Calculations on NaRhSSe [R3m] with DFT-PBEsol yield a min. optical phonon freq. at Γ (imag. as negative) of 106.0 cm^-1, a mean phonon thermal conductivity κph at a temperature of 300 K of 6.518 W m-1 K-1, a phonon thermal conductivity κph in the plane normal to c at 300 K of 9.015 W m-1 K-1 and a mean phonon thermal conductivity κph at 300 K, excluding phonon-isotope scattering of 6.594 W m-1 K-1.
Calculations on Mg2CoSn [P63/mmc] (+2% uniaxial strain along [11-20]) with DFT-r2SCAN yield a min. optical phonon freq. at Γ (imag. as negative) of 80.45 cm^-1.
With DFT-r2SCAN, we obtain for K₂AgIrCl₆ [P3̄m1] (uniaxial strain ∥ [11̄00]: -0.5%) a min. optical phonon freq. at Γ (imag. as negative) of -27.47 cm^-1.
Calculations on ordered Mg₀.₄Zn₀.₆O [Imm2] with DFT-PBEsol yield a min. optical phonon freq. at Γ (imag. as negative) of 82.12 cm^-1, a ⟨ε∞⟩ of 4.086, a mean phonon thermal conductivity κph at a temperature of 300 K of 23.96 W m-1 K-1, a mean phonon thermal conductivity κph at 300 K, excluding phonon-isotope scattering of 25.43 W m-1 K-1 and an orientationally averaged refractive index in the long-wavelength limit of 2.021.
Calculations on NaAgAl2S4 [I-4] (+2% biaxial strain in the (001) plane) with DFT-r2SCAN yield a min. optical phonon freq. at Γ (imag. as negative) of 59.47 cm^-1.
With vdW-DF3-opt1, we obtain for Cs₃Au₂Br [Immm] a min. optical phonon freq. at Γ (imag. as negative) of 23.21 cm^-1.
With DFT-HSE06, we obtain for CaMgSeS [Amm2] (-2.4% uniaxial strain along [010]) a min. optical phonon freq. at Γ (imag. as negative) of -123.5 cm^-1.
Calculations on Fr₂AgGaF₆ [Fm3̄m] (-1.5% equibiaxial strain in (111)) with PET-MAD-S 1.6 (machine-learned potential) yield a min. optical phonon freq. at Γ (imag. as negative) of 66.57 cm^-1.
With DFT-PBEsol, we obtain for ordered Mg₀.₂₅Hg₀.₇₅S₀.₂₅Se₀.₅Te₀.₂₅ [Cm] (-1.2% equibiaxial strain in (100)) a min. optical phonon freq. at Γ (imag. as negative) of 22.12 cm^-1.
With DFT-PBEsol, we obtain for TiZrIn [I4mm] a min. optical phonon freq. at Γ (imag. as negative) of 149.8 cm^-1.
Calculations on HfAlSi [P3212] with PET-OMat-S (machine-learned potential) yield a min. optical phonon freq. at Γ (imag. as negative) of 30.75 cm^-1.
Calculations on ZnPt₂In [Pmm2] (+1% equibiaxial strain in (010)) with DFT-r2SCAN yield a min. optical phonon freq. at Γ (imag. as negative) of 52.19 cm^-1.
Calculations on AgCuF6 [R-3] (+2.4% biaxial strain in the (11-20) plane, other dimensions held) with DFT-r2SCAN yield a min. optical phonon freq. at Γ (imag. as negative) of 112.0 cm^-1.
Calculations on BaSrZn [F4̄3m] with HISS yield a min. optical phonon freq. at Γ (imag. as negative) of 86.46 cm^-1.
Calculations on HfPtSi [P6̄2m] with MACE-MPA-0 (machine-learned potential) yield a min. optical phonon freq. at Γ (imag. as negative) of 60.89 cm^-1.
Calculations on Cu3Au-type Ni₃Sn (uniaxial strain ∥ [001]: +1.6%) with DFT-HSE06 yield a min. optical phonon freq. at Γ (imag. as negative) of 137.1 cm^-1.